Computed values

| crystal | symmetry | system | method | remark | result |
|---|---|---|---|---|---|
| PtAuSn8 | C222 | -1.2% biaxial strain in the (010) plane | PET-OMAD-S (machine-learned potential) | - | energy relative to the unstrained cell 2.189 meV/atom; mean in-plane stress, positive in tension -1.204 GPa |
| NbSi4C5 | I-4m2 | +1% uniaxial strain along [001], other dimensions held | SevenNet-0 (machine-learned potential) | - | energy relative to the unstrained cell 0.977 meV/atom; uniaxial stress, positive in tension 2.783 GPa |
| WSSe | Cm, #8 | -1.6% biaxial strain parallel to (100) | GFN1-xTB (tight binding) | - | energy relative to the unstrained cell 6.452 meV/atom; mean in-plane stress, positive in tension -3.719 GPa |
| ZnGaPS | R3m, #160 | -1.5% biaxial strain parallel to (0001) | LDA | - | energy relative to the unstrained cell 5.447 meV/atom; mean in-plane stress, positive in tension -2.990 GPa |
| PtSi₂C₂Sn | Imm2, #44 | +1% axial strain in the [100] direction | PBE | - | energy relative to the unstrained cell 1.242 meV/atom; uniaxial stress, positive in tension 2.742 GPa |
| Cd₂Al₃GaS₈ | C2, #5 | +3% biaxial strain parallel to (010) | PBEsol | - | energy relative to the unstrained cell 5.028 meV/atom; mean in-plane stress, positive in tension 1.242 GPa |
| In₄Te₂SeS | - | 2D form, +1.5% uniaxial strain along the shortest lattice vector | PBE | - | energy relative to the unstrained cell 0.833 meV/atom; uniaxial stress, positive in tension 0.622 N/m |
| SnZrF₆ | - | 2D form, biaxial strain ε∥ = +0.5% | PBE | - | energy relative to the unstrained cell -0.088 meV/atom; mean in-plane stress, positive in tension 0.301 N/m |
| alpha-NiS | - | +2% biaxial strain parallel to (0001) | MACE-MPA-0 (machine-learned potential) | - | energy relative to the unstrained cell 6.492 meV/atom; mean in-plane stress, positive in tension 3.801 GPa |
| AgCrSe₂ | R3m, #160 | -0.5% biaxial strain parallel to (0001) | CHGNet 0.3.0 (machine-learned potential) | - | energy relative to the unstrained cell 0.103 meV/atom; mean in-plane stress, positive in tension -0.153 GPa |
| MoW₃S₈ | Imm2, #44 | +0.8% biaxial strain parallel to (001) | MACE-MPA-0+D3(BJ) (machine-learned potential) | - | energy relative to the unstrained cell 1.222 meV/atom; mean in-plane stress, positive in tension 1.345 GPa |
| InScN₂ | P4̄m2, #115 | +1% biaxial (001) strain at constant perpendicular cell length | PBEsol | - | energy relative to the unstrained cell 2.530 meV/atom; mean in-plane stress, positive in tension 2.952 GPa |
| TaTiV₂O₈ | Cm, #8 | -2% biaxial strain parallel to (001) | PBEsol | doubtful | energy relative to the unstrained cell 11.21 meV/atom |
| Cd₅Se₂Te₃ | I4̄m2, #119 | shear strain of +1.2% between the [110] and [001] directions | bond-order (force field) | - | energy relative to the unstrained cell 0.328 meV/atom; shear stress 0.276 GPa |
| AlB2N3 | Cmc21 | -1.6% biaxial strain in the (010) plane | r2SCAN | - | energy relative to the unstrained cell 7.244 meV/atom; mean in-plane stress, positive in tension -9.708 GPa |
| Pb₆SSe₂Te₃ | C2, #5 | +2.4% biaxial strain parallel to (100) | GFN1-xTB (tight binding) | - | energy relative to the unstrained cell 7.171 meV/atom; mean in-plane stress, positive in tension 1.577 GPa |